DFT results

With r2SCAN, we obtain for Cl₂CuFK(100) surface [I4/mcm] (7.0 Å film) a mean nearest-neighbour distance of 2.280 Å, a geometric slab thickness excluding atomic radii of 6.584 Å and a shortest interatomic distance of 1.944 Å.
With HSE06+D3, we obtain for a sheet of LaPtI [P-3m1] (1 layer) a mean nearest-neighbour distance of 2.991 Å, a vertical distance between the top and bottom atoms of 8.249 Å and a cell parameter a of 4.392 Å.
With PBEsol, we obtain for the (010) surface of Ge3SSeTe [Cm] (9.9 Å film) a mean nearest-neighbour distance of 2.519 Å, a geometric slab thickness excluding atomic radii of 8.178 Å and a shortest interatomic distance of 2.291 Å.
Calculations on AlIn₂N₃(10-10) surface [P-3m1] (13.6 Å film) with r2SCAN yield a mean nearest-neighbour distance of 2.116 Å, a geometric slab thickness excluding atomic radii of 12.97 Å and a shortest interatomic distance of 1.889 Å.
With r2SCAN, we obtain for the (110) surface of La5PtZn4 [P4/mmm] (7.8 Å film) a mean nearest-neighbour distance of 3.109 Å, a geometric slab thickness excluding atomic radii of 5.189 Å and a shortest interatomic distance of 2.933 Å.
Calculations on a two-dimensional structure of Te₄VZr [P2/m] (1 layer) with r2SCAN+D3(BJ) yield a mean nearest-neighbour distance of 2.791 Å, a vertical distance between the top and bottom atoms of 3.623 Å, a cell parameter a of 3.800 Å and a unit cell dimension b of 6.613 Å.
Calculations on InPtZn(110) surface [F-43m] (8.7 Å film) with r2SCAN yield a mean nearest-neighbour distance of 2.604 Å, a geometric slab thickness excluding atomic radii of 6.878 Å and a shortest interatomic distance of 2.564 Å.
With r2SCAN, we obtain for BaFe₂Si₂(101) surface [I4/mmm] (15.2 Å film) (remark: doubtful: the cells may be in different spin or electronic states, so their differences needn't come from the stated change) a mean nearest-neighbour distance of 2.481 Å and a shortest interatomic distance of 2.248 Å.
Calculations on CoPTe(100) surface [Pca2₁] (5.8 Å film) with r2SCAN yield a mean nearest-neighbour distance of 2.262 Å, a geometric slab thickness excluding atomic radii of 4.451 Å and a shortest interatomic distance of 2.128 Å.
Calculations on Al₅Ni₄Ti(110) surface [P4/mmm] (6.0 Å film) with r2SCAN yield a mean nearest-neighbour distance of 2.458 Å, a geometric slab thickness excluding atomic radii of 4.300 Å and a shortest interatomic distance of 2.362 Å.
Calculations on hexagonal terbium(III) oxide(0001) surface (11.5 Å film) with PBEsol yield a mean nearest-neighbour distance of 2.273 Å, a geometric slab thickness excluding atomic radii of 9.883 Å and a shortest interatomic distance of 2.203 Å.
With r2SCAN, we obtain for the (110) surface of Hf5Ru4Ni [P4/mmm] (9.0 Å film) a mean nearest-neighbour distance of 2.677 Å, a geometric slab thickness excluding atomic radii of 6.941 Å and a shortest interatomic distance of 2.570 Å.
Calculations on GeO₄Ti(100) surface [C2/m] (9.3 Å film) with HSE06 yield a mean nearest-neighbour distance of 1.870 Å, a geometric slab thickness excluding atomic radii of 7.839 Å and a shortest interatomic distance of 1.841 Å.
Calculations on a two-dimensional structure of Mo₂SSe₂Te [Cm] (3 layers) with HSE06+D3 yield a mean nearest-neighbour distance of 2.476 Å, a vertical distance between the top and bottom atoms of 16.96 Å and a mean interlayer d-spacing of 6.732 Å.
With PBEsol, we obtain for Bi₄Ti(100) surface [P4/mcc] (13.9 Å film) a mean nearest-neighbour distance of 2.934 Å, a geometric slab thickness excluding atomic radii of 11.42 Å and a shortest interatomic distance of 2.906 Å.
With HSE06, we obtain for PbSSnTe(010) surface [Cm] (8.6 Å film) a mean nearest-neighbour distance of 2.732 Å, a geometric slab thickness excluding atomic radii of 6.738 Å and a shortest interatomic distance of 2.525 Å.